First-principles data

a-GaZnO (Ga:Zn = 1:1), Zn atom (bonded to 3 O; 3.67 Å from the defect) at an O vacancy (charge 0; the missing O was bonded to 2 Ga and 1 Zn; nearest metals Ga at 1.5 Å, Ga at 1.6 Å, Zn at 2.3 Å, Zn at 3.3 Å and Ga at 3.6 Å)
functional: DFT-r2SCAN
remark: such values missed their lab check; a learned potential made the glass
nuclear quadrupole coupling constant C_Q of ⁶⁷Zn: 55.9 MHz
quadrupolar asymmetry: 0.28

In-Ga-Zn oxide (amorphous, 2:1:3 metal atomic ratio), Zn atom (bonded to 5 O; 2.56 Å from the defect) at interstitial H (charge -1; as H on metal; nearest metals Zn at 1.7 Å, Zn at 1.7 Å, Zn at 2.6 Å, Zn at 2.7 Å and Zn at 3.0 Å)
functional: DFT-r2SCAN
remark: such values missed their lab check; a learned potential made the glass; usually not the lowest form at this charge; includes a lasting rearrangement of the glass
nuclear quadrupole coupling constant C_Q of ⁶⁷Zn: 13.0 MHz
quadrupolar asymmetry: 0.54

a-GaZnO (Ga:Zn = 1:2), Zn atom (bonded to 4 O; 3.91 Å from the defect) at interstitial H (charge -1; as a hydroxyl; nearest metals Zn at 2.4 Å, Zn at 2.5 Å, Zn at 2.6 Å, Zn at 2.6 Å and Ga at 3.2 Å)
functional: DFT-r2SCAN
remark: such values missed their lab check; a learned potential made the glass; metals trap two of the electrons, and in HSE06 such forms are almost never as stable as charge +1; includes a lasting rearrangement of the glass
nuclear quadrupole coupling constant C_Q of ⁶⁷Zn: 25.4 MHz
quadrupolar asymmetry: 0.32

In-Ga-Zn oxide (amorphous, 1:2:1 metal atomic ratio), Zn atom (bonded to 4 O; 3.03 Å from the defect) at interstitial H (charge +1; as a hydroxyl; nearest metals Ga at 2.5 Å, In at 2.7 Å, In at 3.0 Å, Zn at 3.0 Å and Ga at 3.1 Å)
functional: HSE06 on r2SCAN geometries
remark: such values missed their lab check; a learned potential made the glass; the sign means little, as η is near 1
nuclear quadrupole coupling constant C_Q of ⁶⁷Zn: -19.8 MHz

a-GaZnO (Ga:Zn = 1:5), Zn atom (bonded to 4 O; 3.05 Å from the defect) at an O vacancy holding two H (charge +2; as one H on metal and a hydroxyl; the missing O was bonded to 1 Ga and 3 Zn; nearest metals Ga at 1.7 Å, Zn at 2.1 Å, Zn at 2.1 Å, Zn at 2.3 Å and Zn at 3.4 Å)
functional: DFT-r2SCAN
remark: such values missed their lab check; a learned potential made the glass
nuclear quadrupole coupling constant C_Q of ⁶⁷Zn: 24.6 MHz
quadrupolar asymmetry: 0.62

amorphous In-Zn oxide (In:Zn = 5:1), Zn atom (bonded to 4 O at 1.89 to 2.09 Å), defect-free, quenched sample 6
functional: r2SCAN with semicore states
remark: such values missed their lab check; a learned potential made the glass
nuclear quadrupole coupling constant C_Q of ⁶⁷Zn: -18.9 MHz

amorphous In-Ga-Zn oxide (In:Ga:Zn = 3:2:1), Zn atom (bonded to 5 O; 3.91 Å from the defect) at an O vacancy holding one H (charge -1; as H on metal; the missing O was bonded to 2 In, 1 Ga and 1 Zn; nearest metals Zn at 1.8 Å, Ga at 2.0 Å, In at 2.2 Å, In at 2.6 Å and In at 3.3 Å)
functional: DFT-r2SCAN
remark: such values missed their lab check; a learned potential made the glass; it may ionize in a larger cell; metals trap two of the electrons, and in HSE06 such forms are almost never as stable as charge +1; includes a lasting rearrangement of the glass
nuclear quadrupole coupling constant C_Q of ⁶⁷Zn: -10.7 MHz
quadrupolar asymmetry: 0.28

a-InZnO (In:Zn = 1:2), Zn atom (bonded to 4 O at 1.92 to 2.16 Å), defect-free, melt-quenched sample 4
functional: r2SCAN with semicore states
remark: such values missed their lab check; a learned potential made the glass
nuclear quadrupole coupling constant C_Q of ⁶⁷Zn: 26.6 MHz

a-InZnO (In:Zn = 1:3), Zn atom (bonded to 4 O; 3.83 Å from the defect) at an O vacancy (charge +2; the missing O was bonded to 2 In and 2 Zn; nearest metals In at 2.4 Å, In at 2.5 Å, Zn at 2.5 Å, Zn at 2.9 Å and Zn at 2.9 Å)
functional: HSE06 on r2SCAN geometries
remark: such values missed their lab check; a learned potential made the glass
nuclear quadrupole coupling constant C_Q of ⁶⁷Zn: 18.9 MHz

amorphous In-Ga-Zn oxide (In:Ga:Zn = 5:1:6), Zn atom (bonded to 4 O at 1.94 to 2.15 Å), defect-free, quenched sample 5
functional: r2SCAN with semicore states
remark: such values missed their lab check; a learned potential made the glass
nuclear quadrupole coupling constant C_Q of ⁶⁷Zn: 23.3 MHz

In-Ga-Zn oxide (amorphous, 2:1:2 metal atomic ratio), Zn atom (bonded to 4 O; 3.78 Å from the defect) at an O vacancy (charge +2; the missing O was bonded to 2 In and 1 Zn; nearest metals In at 2.3 Å, Zn at 2.6 Å, Zn at 2.8 Å, In at 2.9 Å and Zn at 3.2 Å)
functional: DFT-r2SCAN
remark: such values missed their lab check; a learned potential made the glass
nuclear quadrupole coupling constant C_Q of ⁶⁷Zn: 30.3 MHz
quadrupolar asymmetry: 0.15

a-GaZnO (Ga:Zn = 2:1), Zn atom (neighbours O at 2.03, 2.03, 2.05, 2.06 and 2.11 Å; nearest metal Ga at 2.77 Å; 2.63 Å from the defect) at interstitial H (charge +1; as a hydroxyl; nearest metals Ga at 2.4 Å, Zn at 2.5 Å, Zn at 2.6 Å, Ga at 2.7 Å and Ga at 3.0 Å)
functional: LAK on r2SCAN geometries
remark: such values missed their lab check; a learned potential made the glass; includes a lasting rearrangement of the glass
nuclear quadrupole coupling constant C_Q of ⁶⁷Zn: 21.9 MHz
quadrupolar asymmetry: 0.31

amorphous In-Zn oxide (In:Zn = 1:1), Zn atom (bonded to 4 O; 3.44 Å from the defect) at interstitial H (charge -1; as a hydroxyl; nearest metals Zn at 2.5 Å, Zn at 2.6 Å, Zn at 2.7 Å, In at 2.9 Å and Zn at 3.2 Å)
functional: HSE06 on r2SCAN geometries
remark: such values missed their lab check; a learned potential made the glass; it may ionize in a larger cell; metals trap two of the electrons, and in HSE06 such forms are almost never as stable as charge +1
nuclear quadrupole coupling constant C_Q of ⁶⁷Zn: 14.3 MHz

amorphous In-Ga-Zn oxide (In:Ga:Zn = 5:1:3), Zn atom (bonded to 4 O at 1.94 to 2.08 Å), defect-free, quenched sample 5
functional: LAK on r2SCAN geometries
remark: such values missed their lab check; a learned potential made the glass
nuclear quadrupole coupling constant C_Q of ⁶⁷Zn: 41.4 MHz

In-Ga-Zn oxide (amorphous, 3:1:1 metal atomic ratio), Zn atom (bonded to 5 O; 3.93 Å from the defect) at interstitial H (charge -1; as H on metal; nearest metals In at 1.8 Å, In at 2.3 Å, In at 2.7 Å, In at 3.0 Å and Ga at 3.2 Å)
functional: DFT-r2SCAN
remark: such values missed their lab check; a learned potential made the glass; usually not the lowest form at this charge
nuclear quadrupole coupling constant C_Q of ⁶⁷Zn: -24.5 MHz
quadrupolar asymmetry: 0.58

amorphous In-Zn oxide (In:Zn = 2:1), Zn atom (bonded to 4 O; 2.97 Å from the defect) at interstitial H (charge -1; as H on metal; nearest metals In at 1.8 Å, In at 2.1 Å, In at 2.4 Å, Zn at 3.0 Å and Zn at 3.1 Å)
functional: LAK on r2SCAN geometries
remark: such values missed their lab check; a learned potential made the glass; usually not the lowest form at this charge
nuclear quadrupole coupling constant C_Q of ⁶⁷Zn: 28.0 MHz

a-InZnO (In:Zn = 1:5), Zn atom (bonded to 3 O; to 4 O without the defect; 1.67 Å from the defect) at an O vacancy (charge 0; the missing O was bonded to 2 In and 2 Zn; nearest metals Zn at 1.7 Å, In at 1.9 Å, In at 2.3 Å, Zn at 2.3 Å and Zn at 2.9 Å)
functional: DFT-r2SCAN
remark: such values missed their lab check; a learned potential made the glass; it may ionize in a larger cell
nuclear quadrupole coupling constant C_Q of ⁶⁷Zn: -15.6 MHz
quadrupolar asymmetry: 0.34

low-density non-crystalline InGaZnO$_{4}$ (mass density 5.53 g/cm³), Zn atom (bonded to 5 O; to 4 O without the defect; 3.85 Å from the defect) at an O vacancy (charge +2; the missing O was bonded to 1 In, 1 Ga and 2 Zn; nearest metals Zn at 1.5 Å, Ga at 2.3 Å, In at 2.4 Å, Ga at 3.2 Å and Zn at 3.3 Å)
functional: LAK on r2SCAN geometries
remark: such values missed their lab check; a learned potential made the glass; the sign means little, as η is near 1
nuclear quadrupole coupling constant C_Q of ⁶⁷Zn: -14.4 MHz

In-Ga-Zn oxide (amorphous, 1:3:2 metal atomic ratio), Zn atom (with a share of the trapped electrons; neighbours O at 1.99, 2.00 and 2.11 Å; nearest metal Ga at 2.37 Å; 1.74 Å from the defect) at an O vacancy holding one H (charge -1; as H on metal; the missing O was bonded to 2 Ga and 1 Zn; nearest metals Ga at 1.6 Å, Zn at 1.7 Å, Ga at 1.9 Å, Ga at 2.9 Å and Zn at 3.4 Å)
functional: LAK on r2SCAN geometries
remark: such values missed their lab check; a learned potential made the glass; it may ionize in a larger cell; metals trap two of the electrons, and in HSE06 such forms are almost never as stable as charge +1
nuclear quadrupole coupling constant C_Q of ⁶⁷Zn: 13.9 MHz
quadrupolar asymmetry: 0.66

In-Ga-Zn oxide (amorphous, 1:1:4 metal atomic ratio), Zn atom (bonded to 5 O; 3.60 Å from the defect) at interstitial H (charge -1; as H on metal; nearest metals Zn at 1.6 Å, Ga at 2.2 Å, Ga at 2.6 Å, Ga at 3.0 Å and Zn at 3.1 Å)
functional: LAK on r2SCAN geometries
remark: such values missed their lab check; a learned potential made the glass; usually not the lowest form at this charge; includes a lasting rearrangement of the glass
nuclear quadrupole coupling constant C_Q of ⁶⁷Zn: 18.2 MHz

amorphous In-Ga-Zn oxide (In:Ga:Zn = 2:1:1), Zn atom (bonded to 4 O; 3.28 Å from the defect) at interstitial H (charge -1; as H on metal; nearest metals In at 1.8 Å, Ga at 1.9 Å, Ga at 2.7 Å, Ga at 3.2 Å and In at 3.2 Å)
functional: DFT-r2SCAN
remark: such values missed their lab check; a learned potential made the glass; the structure isn't a minimum in HSE06; usually not the lowest form at this charge; includes a lasting rearrangement of the glass
nuclear quadrupole coupling constant C_Q of ⁶⁷Zn: 29.2 MHz
quadrupolar asymmetry: 0.74

In-Ga-Zn oxide (amorphous, 2:3:1 metal atomic ratio), Zn atom (bonded to 3 O and 1 H; to 4 O without the defect; 1.69 Å from the defect) at interstitial H (charge -1; as H on metal; nearest metals Ga at 1.7 Å, Zn at 1.7 Å, Ga at 2.5 Å, In at 3.5 Å and In at 3.6 Å)
functional: HSE06 on r2SCAN geometries
remark: such values missed their lab check; a learned potential made the glass; usually not the lowest form at this charge; includes a lasting rearrangement of the glass
nuclear quadrupole coupling constant C_Q of ⁶⁷Zn: -17.3 MHz

In-Ga-Zn oxide (amorphous, 3:1:2 metal atomic ratio), Zn atom (bonded to 5 O; 3.90 Å from the defect) at an O vacancy with one H 3.3 Å away (charge -1; as H on metal; the missing O was bonded to 3 In and 1 Zn; the metals nearest to the vacant site are In at 1.7 Å, In at 2.1 Å, In at 2.5 Å, In at 2.7 Å and Zn at 3.7 Å)
functional: HSE06 on r2SCAN geometries
remark: such values missed their lab check; a learned potential made the glass; it may ionize in a larger cell; metals trap two of the electrons, and in HSE06 such forms are almost never as stable as charge +1
nuclear quadrupole coupling constant C_Q of ⁶⁷Zn: -24.1 MHz

In-Ga-Zn oxide (amorphous, 1:3:6 metal atomic ratio), Zn atom (neighbours O at 1.96, 1.98, 1.98 and 2.09 Å; nearest metal Zn at 2.71 Å; 2.54 Å from the defect) at an O vacancy (charge +2; the missing O was bonded to 2 Ga and 2 Zn; nearest metals Zn at 2.1 Å, Ga at 2.5 Å, Zn at 2.5 Å, Ga at 3.3 Å and Ga at 3.3 Å)
functional: LAK on r2SCAN geometries
remark: such values missed their lab check; a learned potential made the glass; includes a lasting rearrangement of the glass
nuclear quadrupole coupling constant C_Q of ⁶⁷Zn: 14.4 MHz
quadrupolar asymmetry: 0.53